tetragonal Cu$_2$SiS$_4$ (#121) by PBEsol -> calculated band gap 0.00 eV
cubic Ti$_3$Sn (#221), (001) biaxial strain, ε = +1.6% by HSE12s -> volume 18.0 Å³ per atom
tetragonal Sr$_4$PbO$_5$ (#79) by SevenNet-0 (machine-learned potential) -> volume 17.9 Å³ per atom
orthorhombic Ba$_4$O$_2$TeSe (#38) by MACE-MPA-0 (machine-learned potential) (remark: without LO-TO splitting) -> top optical phonon 333 cm⁻¹
trigonal In$_3$Ga$_3$P$_2$As$_4$ (#156), (11$\bar{2}$0) biaxial strain, ε = +0.8% by SG4 -> volume 24.6 Å³ per atom
half-Heusler MnPtSn (#216) by r2SCAN -> elastic Debye temperature 214.3 K
cubic InNiF$_3$ (#221) by mBJ -> mean electron mass 0.69 electron masses
monoclinic Ti$_4$Mo$_3$ (#12), (100) biaxial strain, ε = -3% by EAM (force field) -> energy relative to the unstrained cell 29.06 meV/atom, mean in-plane stress, positive in tension -9.633 GPa
RuCu3Ga5 (I-4m2) by TM -> density of states within about 0.2 eV of the Fermi level 0.447 states/eV per atom
monoclinic Ba$_2$Cu$_2$HfS$_5$ (#12) by r2SCAN -> volume 22.2 Å³ per atom
trigonal Nb$_2$CuCS$_2$ (#156) by LAK -> volume 15.4 Å³ per atom
Heusler Co$_2$MnGa, uniaxial strain ε = -1.6% along [110] by PBEsol -> volume 11.1 Å³ per atom